When a free-standing 0.99 nm diameter [110] nanowire of Os2Al3 [I4/mmm] (25 atoms per repeat, as Al15Os10, 300 K, current along the wire, by projection on atomic spheres) is calculated with r2SCAN meta-GGA (remark: partly reconstructed from the ideal cut; magnetic here, unlike the bulk, perhaps spuriously; functionals differ widely on its moments; another spin state competes), the fraction of the ballistic conductance carried by undercoordinated atoms is 91.0 %.

When the band of the Si-O stretch of OH bonded to Si (mixed with the bend of OH bonded to Si; motion of the slab's own bonds; the lower in wavenumber of 2 such; one mode per cell) at the reacting site after the step O-MoCl4* + N2H4 → O-MoCl3(NHNH2)* + HCl (earlier: MoCl5 binds at O-H and loses Cl as HCl) on SiO2(101) (α-cristobalite, 4.9 single silanols/nm²) (cell area 1.6 nm²) is calculated with r²SCAN+rVV10 (remark: the product may have lower forms), the average interatomic distance in the bonds that stretch is 1.618 Å, the bond-parallel Cartesian force constant k_∥ between the two bonded atoms is 27.9 eV/Å² and the band composition (share of the assigned motion) is 54 %.

We ran HSE06 on r²SCAN geometries on MgZnO2 (Pmc21) with 6.25% of the Zn sites occupied by Ce (1.3×10²¹ cm⁻³) (ordered alloy, periodically repeated neutral dopants, lattice constants fixed at the undoped r2SCAN values, no SOC) (remark: not checked against measurements) and found that its band velocity renormalization v/v_undoped at the Fermi surface (corrected for Brillouin-zone folding) is 1, its Fermi-surface spectral weight of the unfolded band is 93 %, its Ce character of the band at the Fermi surface is 3.4 % and its band weight on replaced host atom (undoped, at FS) is 1.9 %.

We ran HSE06 hybrid DFT on the F(O)–Ca(Ga) complex in beta-gallium sesquioxide (charge +1, spin 1/2, on the O site with 3 Ga at a mean 1.91 Å and the Ga site with 6 O at a mean 2.00 Å, about C1 symmetry, nucleus: Ga with 6 O at 1.93 to 2.07 Å, 2.07 Å from the atom with the most spin) (remark: the isotropic part lacks core polarization) and found that its gallium-69 hyperfine parameter along the principal axis of weakest coupling is -42.3 MHz, its intermediate-magnitude principal value of the ⁶⁹Ga hyperfine tensor is -43.1 MHz and its largest-magnitude principal value of the ⁶⁹Ga hyperfine tensor is -44.3 MHz.

We ran DFT (PBEsol) on a freestanding [110]-oriented nanowire, 0.61 nm in diameter, of cubic Ni (nickel) [Fm-3m] (7 atoms per period) and found that its density of states at the Fermi level is 2.74 states/(eV atom).

We ran HSE06 + a hydrogenic model with r²SCAN's band mass on Cu(i) in tetragonal ordered AlSb0.5As0.5 [P-4m2] (ordered phase of the alloy) (remark: a lower state may be missing; spin-orbit coupling matters here, and is left out; less sure for a partly filled d or f shell; this method missed its lab check) and found that its (+1/0) thermodynamic transition level above the valence band edge is 1.32 eV and its (+1/0) thermodynamic transition level below the conduction band edge is 0.02 eV.

We ran optB86b-vdW on r²SCAN geometries on Ca migration by the vacancy mechanism in TiSi [Pnma] (on Si's site, paired with a vacancy of Si, axes b < c < a) (remark: not checked against measurements; the host rearranges differently round the pair and the lone vacancy; in the lowest pair an atom of Ti has filled the Si vacancy and left its own site empty) and found that its impurity–vacancy binding energy (positive if attractive) is 1.75 eV.

When an O atom (bonded to 1 In, 1 Ga and 1 Zn; 2.69 Å from the defect) at an O vacancy (charge +2; the missing O was bonded to 1 In, 1 Ga and 1 Zn; nearest metals Ga at 1.8 Å, Zn at 2.1 Å, In at 2.4 Å, Zn at 3.3 Å and In at 3.4 Å) in amorphous In-Ga-Zn oxide (In:Ga:Zn = 5:1:3) is calculated with r2SCAN meta-GGA (remark: such values missed their lab check; a learned potential made the glass; the sign means little, as η is near 1), the ¹⁷O QCC (C_Q) is -2.74 MHz and the EFG tensor asymmetry is 0.90.